Task: estimate the DFT-r2SCAN result for TaFe4Ni [F-43m].
Answer: magnetization 1.40 T and spin polarization at the Fermi level 0.0 %

Task: estimate the DFT-r2SCAN result for VMo4Cr [P4/mmm, no. 123].
Answer: average volume of vanadium atoms by Bader partitioning 10.7 Å³, average volume of molybdenum atoms by Bader partitioning 16.2 Å³ and average volume of chromium atoms by Bader partitioning 11.7 Å³